{"formula": "dimerized Si(100)-(2×1) slab with one Si–OH and one Si–H bond per dimer (all Si–OH on the same side of the row)", "case": "band of the Si-H stretch of SiH bonded to three Si (2 modes per cell) at the reacting site before the step O-H* + MoO2Cl2 → O-MoO2Cl* + HCl, 1.2 nm² cell", "xc": "PBEsol", "intensity-weighted band centre (harmonic) [1/cm]": 2091}
{"formula": "β-Si₃N₄(0001) with 6.0 NH₂/nm² and 6.0 NH/nm²", "case": "band of the antisymmetric N-H stretch of weakly hydrogen-bonded NH2 bonded to Si (one mode per cell) at the reacting site after the step N-H* + HfCp(NMe2)3 → N-Hf(C5H5)(NMe2)2* + HNMe2, 1.5 nm² cell", "xc": "rev-vdW-DF2", "remark": "not checked against measurements; the product may have lower forms", "IR band intensity per simulation cell (electric field along the surface normal) [km/mol]": 6.8}
{"formula": "wurtzite GaN", "sg": "P63mc", "case": "W on Ga's site", "xc": "r2SCAN with HSE06 band edges", "remark": "spin-orbit coupling matters here, and is left out; less sure for a partly filled d or f shell; an unsure finite-size correction; the host's gap may be too narrow", "triple donor level (2+/3+) above E_v [eV]": 1.51, "triple donor level (2+/3+) below E_c [eV]": 1.70}
{"formula": "B2 NiAl", "sg": "Pm-3m", "case": "Be on Ni's site", "xc": "PBEsol", "remark": "not checked against measurements", "Ω_rel [Å3]": -0.1, "slope of the defect formation energy versus biaxial strain in the (001) plane (tensile positive) [meV/%]": 1, "dE_f/dε (uniaxial stress ∥ [100], tensile ε > 0) [meV/%]": 0}
{"formula": "polar o-phase (Pca21) ZrO₂ (100) film with 6 layers of metal ions and vacuum on both sides", "case": "polar axis c, 1×2 cell, bare, doped with 2 Y for Zr and 1 O vacancy per 51 Å² cell, dopants in the middle layers", "xc": "PBEsol on r2SCAN+rVV10 geometries", "remark": "not checked against measurements; the doped film is only metastable", "E_sol (from bixbyite Y₂O₃, releasing m-ZrO₂) [eV per Y]": 0.531, "magnitude of the dopant-induced change in the vacuum potential step across the slab [eV]": 0.30}
{"formula": "bare Cu(111)", "case": "intact adsorbed ZrCl4, coverage 1.14 per nm²", "xc": "r2SCAN on r2SCAN+rVV10 geometries", "work function after adsorption [eV]": 4.96}
{"formula": "Ru(0001) (clean surface)", "case": "reaction Ru(chd)(CO)3 → C9H7O3Ru* + H* (by C-H scission; Ru(chd)(CO)3 = tricarbonyl(1,3-cyclohexadiene)ruthenium) at a full inhibitor layer of butanethiol (bound by BuSH → C4H9S* + ½ H2; 5.7 per nm²), less one molecule per cell,, 1.57 nm² cell", "xc": "r2SCAN+rVV10", "remark": "an unconfirmed saddle", "length of the reacting C–H bond in the transition-state structure [angstrom]": 1.81, "length of the reacting H–Ru bond in the transition-state structure [angstrom]": 1.80, "length of the reacting C–Ru bond in the transition-state structure [angstrom]": 3.45}
{"formula": "Si-N hydrolysis in Si(NH₂)₂F-NHSiH₃ (SiN cluster model, aqueous, F⁻-assisted)", "case": "3 further explicit waters, etchant at 1 mol/L, associative path", "xc": "B3LYP-D4/C-PCM", "remark": "this method missed its lab check; probably overstates the barrier, as another protonated group would leave first; ωB97M-V's Si-N barriers are far below those from measured etch rates", "increase in Gibbs energy at 25 °C across the pair of points setting the barrier in ωB97M-V [kJ/mol]": 62.9}
{"formula": "aqueous conversion of [MoOCl(OH)2(H2O)2] (distorted octahedral, doublet) to [MoOCl(OH)2(H2O)] (square pyramidal, doublet)", "case": "balanced by liquid water", "xc": "r2SCAN-D4/SMD//B3LYP-D4 with no outer waters", "remark": "not checked against measurements", "standard Gibbs energy difference (products − reactants) at 25 °C [kJ/mol]": 4.1}
{"formula": "gas-phase dissociative ionization e⁻ + AcOnBu → nBu⁺ (rearranged) + OAc + 2 e⁻", "case": "parent molecule: butyl acetate", "xc": "ωB97M-V//ωB97X-D3(BJ)", "thermochemical threshold at 0 K [eV]": 10.80}
{"formula": "W(110) (clean surface)", "case": "Mo(C6H6)2 adsorbed on a full inhibitor layer of acetylacetone (enol) (bound by Hacac → C5H7O2* + ½ H2; 2.7 per nm²), 1.48 nm² cell, gas at 10 Pa", "xc": "transition-state theory on optB88-vdW//r2SCAN+rVV10", "remark": "not checked against measurements; a structure isn't fully relaxed; with estimated vibrations", "log10 θ_eq of the intact molecule at 250 °C, neglecting reactions": -6.0}
{"formula": "gas-phase reaction e + FeCl₂ → FeCl + Cl⁺ + 2e", "xc": "PBE0-D3(BJ)//ωB97X-D3(BJ)", "remark": "not checked against measurements; a ground state's spin is unsure", "thermochemical threshold at 0 K [eV]": 17.62}
{"formula": "hcp Hf", "sg": "P63/mmc", "case": "r2SCAN structure", "xc": "HSE06 + Boltzmann transport with a constant relaxation time", "remark": "the same calculation in r2SCAN missed its lab check on Hall coefficients for a constant mean free path", "295 K ordinary Hall coeff. (low field, B along a, − for electrons, + for holes) [×10⁻¹⁰ m³/C]": -2.88, "low-field ordinary Hall coefficient R_H at 295 K for B ∥ c [×10⁻¹⁰ m³/C]": -0.508, "direction-averaged ordinary low-field Hall coefficient R_H at 295 K (negative for electrons) [×10⁻¹⁰ m³/C]": -2.09}
{"formula": "hydroxylated monoclinic HfO2(001), with 7.6 bridging OH per nm²", "case": "N atom (in C6H16HfN2; bonded to 2 C and Hf, and to Hf of the surface) of the adsorbed product of the step O-H* + O-Hf(NEtMe)3* → (O)2Hf(NEtMe)2* + HNEtMe (earlier: Hf(NEtMe)4 binds at O-H and loses NEtMe as HNEtMe), coverage 0.95 per nm²", "xc": "r2SCAN on r2SCAN+rVV10 geometries", "remark": "the product may have lower forms", "ground-state partial charge on N from Bader analysis [e]": -1.29, "atoms-in-molecules (AIM) charge on N with the core vacancy present and its charge counted [e]": -1.21, "increase in the adsorbate's Bader electron population with the core hole (an overestimate of the charge transfer)": 0.24}
{"formula": "gas-phase dissociative electron attachment e⁻ + ZnMe(NSi2H6) → ZnMe⁻ + NSi2H6", "xc": "CCSD(T)//ωB97X-D3(BJ)", "remark": "not checked against measurements", "thermochemical threshold at 0 K [eV]": 3.47}
{"formula": "SiBrCl(a) → SiCl(a) + Br(a) step on the C49-TiSi₂(021) slab terminated by Si (bulk cell with a < c < b)", "xc": "harmonic transition-state theory on RPBE//rev-vdW-DF2", "remark": "the surface itself rearranges; no saddle, as the path falls straight to the products", "log10(k_f/s⁻¹) at 200 °C": 8.9, "log10(k_f/s⁻¹) at 300 °C": 9.5, "log10(k_f/s⁻¹) at 400 °C": 10.0, "log10 of the backward rate constant in site⁻¹ s⁻¹ at 300 °C and unit coverages": 4.0}
{"formula": "decomposition of chemisorbed or physisorbed SiF₃CH₃ to surface-bound SiF₂CH₃ and F on Ni/Si-terminated NiSi(111)", "xc": "harmonic transition-state theory on optB88-vdW//rev-vdW-DF2", "remark": "the same calculation in rev-vdW-DF2 missed its lab check on barriers", "log10(k_f/s⁻¹) at 200 °C": 2.1, "log10(k_f/s⁻¹) at 300 °C": 3.7, "log10(k_f/s⁻¹) at 400 °C": 4.8, "log10 of the backward rate constant in site⁻¹ s⁻¹ at 300 °C and unit coverages": -3.2, "log10 of the reactive uptake coefficient per gas-surface collision at T = 300 °C": -8.5}
{"formula": "silicon vacancy on the silicon-terminated (110) face of ScSi in the CrB structure", "case": "ideal cut, lowest-energy termination", "xc": "PBEsol", "remark": "not checked against measurements; this ideal face wouldn't be stable in equilibrium", "effective formation energy at 300 °C relative to the stoichiometric bulk crystal [eV]": 0.35}
{"formula": "C", "sg": "Fd3̄m", "case": "divacancy, in its lowest form at each charge", "xc": "HSE06", "remark": "the spin is unsure", "minimum principal component of the elastic dipole tensor, charge state -1, Fermi level at the valence band maximum (positive for expansion) [eV]": -6.0, "middle principal elastic dipole moment at charge -1, Fermi level at VBM (sign convention: positive expands the crystal) [eV]": -0.9, "highest elastic dipole principal value for the defect with charge -1, Fermi level at the top of the valence band (expansion positive) [eV]": 4.9}
{"formula": "O-site N dopant in amorphous InGaZnO (In/Ga/Zn = 1/4/1)", "case": "at an O site originally bonded to Ga at 1.85 Å, Ga at 1.91 Å, Ga at 2.01 Å, Fermi level at the conduction band minimum, against ½N2 and ½O2", "xc": "HISS", "remark": "a learned potential made the glass; not checked against measurements, and a related check on crystals missed; one site in one model", "defect formation energy E^f[X^q] for q = +1 [eV]": 5.14, "defect formation energy E^f[X^q] for q = -1 [eV]": 3.24}
{"formula": "HfSiO₄", "sg": "I4₁/amd", "case": "silicon-on-hafnium antisite, charge +2, spin 1, about C1 symmetry, nucleus: O with 1 Si at 1.57 Å and 1 Hf at 2.06 Å, 2.85 Å from the atom with the most spin", "xc": "PBEsol on HSE06 geometries", "remark": "a lower, rearranged state exists", "isotropic ¹⁷O hyperfine constant A_iso [MHz]": -6.53, "oxygen-17 anisotropic hyperfine constant b, defined by A∥ = a + 2b [MHz]": -10.1, "nuclear quadrupole coupling constant of ¹⁷O [MHz]": -2.14, "net unpaired spin inside the atomic Voronoi polyhedron [electrons]": 0.163}
{"formula": "SiCl₃CH₂CHCH₂ adsorbed on Si-terminated IrSi(011) (axes b < a < c)", "xc": "optB88-vdW//rev-vdW-DF2", "remark": "the same calculation in rev-vdW-DF2 missed its lab check on binding energies", "Gibbs free energy change on adsorption (harmonic) at 200 °C and 10 Pa [eV]": 0.21, "Gibbs free energy change on adsorption (harmonic) at 300 °C and 10 Pa [eV]": 0.52, "Gibbs free energy change on adsorption (harmonic) at 400 °C and 10 Pa [eV]": 0.83}
{"formula": "Ga₂Ni₆Y₃", "sg": "Im3̄m", "case": "r2SCAN structure", "xc": "HSE06", "ρλ at constant λ [×10⁻¹⁶ Ω m²]": 24.4}
{"formula": "free-standing brookite TiO₂ nanosheet with (001) faces and 6 cation layers", "case": "indexed on a 9.2 × 5.4 × 5.1 Å cell, with 2 × (O added as a peroxide) on each face per 50 Å² cell", "xc": "r2SCAN on r2SCAN+rVV10 geometries", "remark": "not checked against measurements", "γ_surf (mean of both faces, relative to the crystal and free O2 at 0 K) [J/m2]": 1.5, "energy of the peroxide-bearing film minus that of the bare film and the O₂ consumed, per added O [eV]": 0.531, "unsigned vacuum potential jump ΔV_vac between opposite faces [eV]": 0.08}
{"formula": "CH₂CHC(O)CHCCHC* → CHCHC(O)CHCCHC* + H* on Ni(111)", "xc": "r2SCAN+rVV10//rev-vdW-DF2", "remark": "not checked against measurements", "ΔE of reaction with adsorbates at infinite separation [eV]": 0.09}
{"formula": "ZnGaInO₄", "sg": "P2/m", "case": "complex formed by a vacancy on the indium sublattice and the hydrogen interstitial, Ga and Zn ordered in rows, charge -1, spin 1/2, on the In site with 6 O at a mean 2.19 Å, about Cs symmetry, nucleus: H with 1 O at 0.97 Å, part of the defect, 3.57 Å from the atom with the most spin", "xc": "HSE06", "¹H principal hyperfine coupling constant (smallest in magnitude) [MHz]": -1.70, "intermediate-magnitude principal value of the ¹H hyperfine tensor [MHz]": -1.75, "strongest principal component of the ¹H hyperfine interaction [MHz]": 3.49}
{"formula": "elementary step *MoOCl₃ + *BH₂ → *MoOCl₂ + *BH₂Cl on the Mo(110) surface", "xc": "RPBE//rev-vdW-DF2", "remark": "this method puts whole depositions too far uphill", "ΔE of reaction with adsorbates at infinite separation [eV]": 0.27}
{"formula": "amorphous In-Ga-Zn oxide (In:Ga:Zn = 1:3:2)", "case": "O atom (bonded to 1 Ga and 2 Zn; 2.84 Å from the defect) at interstitial H (charge +1; as a hydroxyl; nearest metals Zn at 2.4 Å, Zn at 2.5 Å, In at 2.6 Å, Ga at 2.6 Å and In at 2.7 Å)", "xc": "r2SCAN", "remark": "not checked against measurements; a learned potential made the glass; without the cell's charged background, about 0.2 eV higher per unit of positive charge; with the core hole its sign may differ", "O 1s binding energy shift in the initial-state approximation, relative to the O mean in the pristine film [eV]": -0.65, "ΔE_B(O 1s, initial state) with respect to the same site in the defect-free cell [eV]": 0.06}
{"formula": "gas-phase negative ion formation via e⁻ + SeHI → SeH⁻ + I", "xc": "B2GP-PLYP-D3(BJ)//ωB97X-D3(BJ)", "remark": "not checked against measurements", "thermochemical threshold at 0 K [eV]": -0.39}
{"formula": "a shorted capacitor of tetragonal (P4mm) BaTiO3 (001) between Ag(001) electrodes", "case": "17 cation planes thick, ending in TiO2, fcc Ag strained to fit the film, abrupt single-domain model, planes counted from the interface that the polarization points away from", "xc": "r2SCAN+rVV10", "remark": "not checked against measurements", "out-of-plane polar displacement of cations relative to anions in cation layer 7 [angstrom]": 0.12, "out-of-plane polar displacement of cations relative to anions in cation layer 8 [angstrom]": 0.09, "out-of-plane polar displacement of cations relative to anions in cation layer 9 [angstrom]": 0.10, "out-of-plane polar displacement of cations relative to anions in cation layer 10 [angstrom]": 0.07, "out-of-plane polar displacement of cations relative to anions in cation layer 11 [angstrom]": 0.06, "out-of-plane polar displacement of cations relative to anions in cation layer 12 [angstrom]": 0.02}
{"formula": "lanthanum- and gadolinium-doped Pca2_1 ZrO₂ with the two dopants on 3.12% and 3.12% of the cation sites respectively and 1.56% of the O sites vacant for charge compensation", "case": "stress-free, one quasi-random Zr30LaGdO63 cell, single domain, axis 1 the long one and 3 along the polarization as counted from fluorite", "xc": "PBEsol", "remark": "not checked against measurements", "e33 [C/m2]": -1.63, "e31 [C/m2]": -1.38, "e32 [C/m2]": -1.89, "e15 [C/m2]": -0.22, "e24 [C/m2]": 0.73}
{"formula": "bare TiN(100)", "case": "bis(ethylcyclopentadienyl)ruthenium adsorbed on a full inhibitor layer of hexamethyldisilazane (bound by SiMe3(NHSiMe3) → Si2C6H18N* + ½ H2; 1.7 per nm²), 1.78 nm² cell, gas at 10 Pa", "xc": "transition-state theory on optB88-vdW//r2SCAN+rVV10", "remark": "not checked against measurements; its electronic state is in doubt; with estimated vibrations", "log10 θ_eq of the intact molecule at 250 °C, neglecting reactions": -3.2}